t-Se, +0.5% isotropic strain within the (0001) plane
functional: PBE+D3(BJ)
remark: doubtful: it relaxed to a cell whose proportions differ from the given one's by over 8%
energy relative to the unstrained cell: 0.069 meV/atom
mean in-plane stress, positive in tension: 0.150 GPa

AlGaInAs3 (P3m1, No. 156), under +5.4% shear between [0001] and [11-20]
functional: SevenNet-0 (machine-learned potential)
energy relative to the unstrained cell: 4.473 meV/atom
shear stress: 1.076 GPa

Ga4PAsSb2 (Cm, No. 8), -0.8% isotropic strain within the (001) plane
functional: GGA-PBEsol
energy relative to the unstrained cell: 1.183 meV/atom
mean in-plane stress, positive in tension: -0.965 GPa

Ni2AsBr (P-4m2, No. 115), uniaxial [100] strain of +1.2%
functional: MACE-MPA-0 (machine-learned potential)
energy relative to the unstrained cell: 0.500 meV/atom
uniaxial stress, positive in tension: 0.693 GPa

AgCaP (P-62m, No. 189), uniaxial [0001] strain of +1.5%
functional: GGA-PBE
energy relative to the unstrained cell: 1.320 meV/atom
uniaxial stress, positive in tension: 1.505 GPa

ZnMgO2 (P4/mmm, No. 123), -1.5% isotropic strain within the (100) plane
functional: GGA-PBE
energy relative to the unstrained cell: 4.899 meV/atom
mean in-plane stress, positive in tension: -5.102 GPa

SnMg4GeSi2N8 (P1, No. 1), uniaxial [100] strain of +1.5%
functional: GGA-PBE
energy relative to the unstrained cell: 1.764 meV/atom
uniaxial stress, positive in tension: 3.314 GPa

PdLi2H4 (I4/mmm, No. 139), +1.5% isotropic strain within the (001) plane
functional: MACE-MPA-0 (machine-learned potential)
energy relative to the unstrained cell: 1.141 meV/atom
mean in-plane stress, positive in tension: 1.221 GPa

Ga4Te3S (P3m1, No. 156), -1% isotropic strain within the (0001) plane
functional: PBE+D3(BJ)
energy relative to the unstrained cell: 1.766 meV/atom
mean in-plane stress, positive in tension: -0.940 GPa

ZnCdSSe (P3m1, No. 156), -1% isotropic strain within the (0001) plane
functional: LDA
energy relative to the unstrained cell: 1.874 meV/atom
mean in-plane stress, positive in tension: -1.223 GPa

Be12Ti (I4/mmm), +2.25% biaxial strain in the (100) plane
functional: MACE-MPA-0 (machine-learned potential)
energy relative to the unstrained cell: 9.114 meV/atom
mean in-plane stress, positive in tension: 7.347 GPa

Cu2WS4 (P-42m), +1.5% biaxial strain in the (001) plane
functional: rev-vdW-DF2
energy relative to the unstrained cell: 3.758 meV/atom
mean in-plane stress, positive in tension: 1.681 GPa

Al3ScO6 (Cm, No. 8), +1% biaxial strain parallel to (100), zero out-of-plane strain
functional: CHGNet 0.3.0+D3(BJ) (machine-learned potential)
energy relative to the unstrained cell: 2.283 meV/atom
mean in-plane stress, positive in tension: 3.568 GPa

Ag2AlInTe4 (I-4), -0.8% biaxial strain in the (001) plane
functional: PET-MAD-S 1.6 (machine-learned potential)
energy relative to the unstrained cell: 0.498 meV/atom
mean in-plane stress, positive in tension: -0.309 GPa

CoMnB8 (P2/m, No. 10), +3% biaxial strain parallel to (001), zero out-of-plane strain
functional: SevenNet-l3i5 (machine-learned potential)
energy relative to the unstrained cell: 19.24 meV/atom
mean in-plane stress, positive in tension: 13.80 GPa

Zn2Cd4S3Se3 (P3m1, No. 156), -0.75% isotropic strain within the (0001) plane
functional: Stillinger-Weber (force field)
energy relative to the unstrained cell: 1.189 meV/atom
mean in-plane stress, positive in tension: -1.034 GPa

In8PAs7 (R3, No. 146), uniaxial [1-100] strain of -0.75%
functional: PET-OMat-S+D3(BJ) (machine-learned potential)
energy relative to the unstrained cell: 0.314 meV/atom
uniaxial stress, positive in tension: -0.509 GPa

Ru2GeSi (P21, No. 4), +1.5% isotropic strain within the (001) plane
functional: GGA-PBEsol
energy relative to the unstrained cell: 5.039 meV/atom
mean in-plane stress, positive in tension: 3.936 GPa

SiO2 (I41/amd, No. 141), -2.4% [100] uniaxial strain, lateral dimensions fixed
functional: GGA-PBEsol
energy relative to the unstrained cell: 8.437 meV/atom
uniaxial stress, positive in tension: -13.31 GPa

Ni3FeB4 (Pm, No. 6), under +3.6% shear between [010] and [001]
functional: MACE-MPA-0 (machine-learned potential)
energy relative to the unstrained cell: 4.613 meV/atom
shear stress: 5.180 GPa

CrAgSeTe (R3m, No. 160), +3% biaxial strain parallel to (0001), zero out-of-plane strain
functional: SevenNet-0 (machine-learned potential)
energy relative to the unstrained cell: 13.90 meV/atom
mean in-plane stress, positive in tension: 2.943 GPa

ZnMg5O6 (C2/m, No. 12), -2% isotropic strain within the (001) plane
functional: SevenNet-0 (machine-learned potential)
energy relative to the unstrained cell: 7.654 meV/atom
mean in-plane stress, positive in tension: -6.530 GPa

Sn4Pt (Ccce, No. 68), -3.6% isotropic strain within the (001) plane
functional: PET-MAD-S 1.6 (machine-learned potential)
energy relative to the unstrained cell: 23.99 meV/atom
mean in-plane stress, positive in tension: -4.831 GPa

NbTa3S7Se (P3m1, No. 156), -3% isotropic strain within the (0001) plane
functional: PBE+D3(BJ)
energy relative to the unstrained cell: 28.15 meV/atom
mean in-plane stress, positive in tension: -8.297 GPa